Simulation summary

[DFT-r2SCAN] H interstitial near the amorphous Al2O3/amorphous SiO2 interface, 2.5 Å into the amorphous Al2O3 from interface 2, bonded to 1 O at charge +1, bonded to 2 Al at charge -1, Fermi level at the VBM of amorphous Al2O3, against H2 molecules (remark: one site in one model; its depth differs with its charge; not checked against measurements): formation energy, charge state +1 = -1.80 eV